Compound, Symmetry, Theory, Remark, Result
AgHg2AlO4, "I-42m, tetragonal", HSE06, -, enthalpy of formation -1.0 eV/atom
RuPdZnGa, Pmmm, PBEsol, without LO-TO splitting, ω_max(Γ) 259 1/cm
lithium silicofluoride (Li2SiF6), "P-31m, trigonal", PBEsol, -, G_Hill 41.62 GPa; Hill Young's modulus E_H 102.8 GPa; elastic stiffness c11 114.0 GPa; elastic stiffness c12 32.78 GPa; elastic stiffness c13 33.54 GPa
MoV2S4Se2, "P-3m1, trigonal", rVV10+SOC, -, total magnetic moment per atom 0.2 μB per atom